DFT results

MgO (Fm-3m); PET-OMAD-S (machine-learned potential); total energy with respect to the P42/mnm structure -148.9 meV atom⁻¹